Calculated properties

| crystal | space group | theory | remark | heat of formation [eV per atom] | lab value |
|---|---|---|---|---|---|
| Ag5SbS4 | Cmc21 | DFT (PBEsol) | - | -0.11 | - |
| Lu2ScAlO6 | R3 | BLYP | - | -3.50 | - |
| tetragonal Cd2ZnTe3 | No. 119 | PET-OMat-S (machine-learned potential) | - | -0.46 | - |
| GaAlP2 | Pmc21 | DFT (PBE) | - | -0.52 | - |
| orthorhombic SnSiGeC | No. 44 | DFT (PBE) | - | 0.39 | - |
| trigonal Al3PAs2 | No. 156 | SCAN | doubtful: it includes the strain energy of another functional's geometry | -0.65 | - |
| TiSi2O6 | C222 | DFT (PBEsol) | - | -2.92 | - |
| In2S3 | R-3c | r2SCAN meta-GGA | - | -0.77 | In2S3 (I41/amd): formation enthalpy -355.6 kJ/mol (298 K) |
| monoclinic Hf2MoWO10 | No. 6 | DFT (PBEsol) | - | -2.45 | - |
| orthorhombic Zn3TeO2 | No. 36 | DFT (PBE) | - | -0.98 | - |
| tetragonal Hf2ZrSnO8 | No. 121 | SevenNet-l3i5 (machine-learned potential) | - | -2.96 | - |
| MgZn2Cd2O5 | Cm | PBE+D3(BJ) | doubtful: it includes the strain energy of another functional's geometry | -1.48 | - |
| trigonal Mg2CdZn3O6 | No. 157 | MACE-MPA-0 (machine-learned potential) | - | -1.89 | - |
| monoclinic TaAsP | No. 12 | DFT-LDA | doubtful: it includes the strain energy of another functional's geometry | -0.64 | - |
| BaPSe3 | P21/c | DFT (PBE) | - | -1.03 | - |
| rhombohedral AlCu | No. 166 | RPBE | doubtful: it includes the strain energy of another functional's geometry | -0.10 | AlCu (η2, C2/m): formation enthalpy -39.9 kJ/mol |
| tetragonal Y2ScAlN4 | No. 139 | PET-OMat-S+D3(BJ) (machine-learned potential) | - | -1.57 | - |
| monoclinic Zr2NiP | No. 11 | DFT (PBE) | - | -1.02 | - |
| Mg2GeSiN4 | Pc | optB88-vdW | doubtful: it includes the strain energy of another functional's geometry | -1.06 | - |
| PdRuSi | P-62m | DFT (PBE) | doubtful: it includes the strain energy of another functional's geometry | -0.38 | - |
| hexagonal LiTlGe | No. 186 | MACE-MPA-0 (machine-learned potential) | - | -0.02 | - |
| rhombohedral GeSb2SeTe3 | No. 160 | r²SCAN+rVV10 | doubtful: it includes the strain energy of another functional's geometry | -0.14 | - |
| rhombohedral Cs4NaLiGa2Cl12 | No. 160 | r²SCAN+D3(BJ) | doubtful: it includes the strain energy of another functional's geometry | -1.97 | - |
| orthorhombic molybdenum hemicarbide (Mo2C) | No. 60 | DFT (PBE) | - | -0.19 | formation enthalpy -52.3 kJ/mol (orthorhombic, 298 K) |
| orthorhombic ordered W0.5Mo0.5Te2 | No. 51 | optB88-vdW | doubtful: it includes the strain energy of another functional's geometry | -0.08 | - |
| cubic sodium thallide (NaTl) | No. 227 | DFT (PBEsol) | - | -0.13 | formation enthalpy -33.08 kJ/mol (298 K) |
| rhombohedral ScInO3 | No. 155 | DFT (PBE) | - | -2.51 | - |
| monoclinic WMo3S5Se3 | No. 6 | PET-OMAD-S (machine-learned potential) | doubtful: it includes the strain energy of another functional's geometry | -0.85 | - |
| monoclinic Sn3Ge8Si3 | No. 8 | PET-OMat-S (machine-learned potential) | - | 0.07 | - |
| orthorhombic NaLiCu2O2 | No. 71 | DFT (PBE) | doubtful: it includes the strain energy of another functional's geometry | -1.04 | - |
| triclinic Si3GeAs4O2 | No. 1 | MACE-MPA-0 (machine-learned potential) | - | -0.66 | - |
| monoclinic Al8Te3Se3S2 | No. 6 | r2SCAN meta-GGA | doubtful: it includes the strain energy of another functional's geometry | -0.71 | - |